Computed values

## hydroxylated monoclinic HfO2(-111), with 2.3 terminal OH and 2.3 bridging OH per nm², reaction O-[C3H9Si]* + MoO2Cl2 → O-MoO2Cl* + [C3H9Si]Cl at a full inhibitor layer of (dimethylamino)trimethylsilane (bound by SiMe3(NMe2) + H* → SiC3H9* + C2H7N; 3.1 per nm²), 1.31 nm² cell, gas at 10 Pa
transition-state theory on r2SCAN+rVV10 results
remark: not checked against measurements; an unconfirmed saddle; with estimated vibrations
log10 of the net rate per site in s⁻¹, ignoring competing reactions (250 °C): -6.9
log10 of the net rate per site in s⁻¹, ignoring competing reactions (400 °C): -5.8
log10 of the net rate per site in s⁻¹, ignoring competing reactions (550 °C): -5.0

## bare TiN(100), reaction [C4H9S]* + GaMe3 → Me* + [C4H9S]GaMe2 (GaMe3 = trimethylgallium) at a full inhibitor layer of butanethiol (bound by BuSH → C4H9S* + ½ H2; 5.6 per nm²), 1.78 nm² cell, gas at 10 Pa
transition-state theory on optB88-vdW//r2SCAN+rVV10 results
remark: not checked against measurements; from a constrained structure, not a true saddle; its electronic state is in doubt; the products lie above the transition state; the reference layer relaxed to a lower form; the top may be a constrained point on the way into the layer; with estimated vibrations
log10 of the rate constant of the reaction from the adsorbed state in s⁻¹ (250 °C): -8.3